First-principles data

Crystal & Case & Theory & Remark & ⁷¹Ga quadrupolar coupling constant C_Q [MHz] & Quadrupolar asymmetry parameter η$_Q$ \\
\hline
InGaZnO$_4$ with an amorphous structure & Ga atom (bonded to 4 O; 3.28 Å from the defect) at interstitial H (charge -1; as a hydroxyl; nearest metals Zn at 2.3 Å, Zn at 2.5 Å, Zn at 2.6 Å, In at 2.7 Å and Ga at 3.3 Å) & r²SCAN & such values missed their lab check; a learned potential made the glass; it may ionize in a larger cell; metals trap two of the electrons, and in HSE06 such forms are almost never as stable as charge +1 & -17.2 & 0.84 \\